DFT results

| Formula | Space group | Case | Functional | Result |
|---|---|---|---|---|
| Mo2NbCN2 | No. 156 | - | optB88-vdW | mean density of states in a window of roughly ±0.2 eV centred on EF 0.333 states/eV per atom |
| hexagonal FeSe | No. 194 | - | LDA | mean density of states in a window of roughly ±0.2 eV centred on EF 1.428 states/eV per atom; mean carrier speed at the Fermi energy 1.181 10⁵ m/s; maximum spin magnetic moment on a single atom 2.804 μ_B |
| SiGe | No. 194 | - | LDA | wavenumber of the lowest-lying optical phonon at the Brillouin zone centre (negative if imaginary) 59.62 1/cm |
| CoNiSi2 | Pmm2 | +3% shear strain between [001] and [010] | PET-OMat-S (machine-learned potential) | energy difference ΔE with respect to the unstrained lattice 4.061 meV atom⁻¹; tangential stress 3.811 GPa |